- SiO₂(101) surface in the α-cristobalite phase with a silanol number of 4.9 OH/nm² (single silanols), etch step (*O)2SiF2 + FNO(g) → (*O)SiF3 + *ONO (FNO breaking the Si-O back bond; once the site has reacted with 1 HF), 1.63 nm² surface cell: r2SCAN+rVV10 length of the newly formed Si–F bond in the product 1.56 Å, length of the newly formed O–N bond in the product 1.66 Å